compound, system, functional, remark, "vacuum level offset between the modified and unmodified surfaces (modified minus unmodified), referenced to the bulk-like region of the slab [eV]"
Ge(111) with one H on every top Ge atom after H→Br exchange of 4.8 per nm², surface unit cell of 1.25 nm², rev-vdW-DF2//r2SCAN+rVV10, r2SCAN+rVV10 missed its lab check on level shifts, 1.03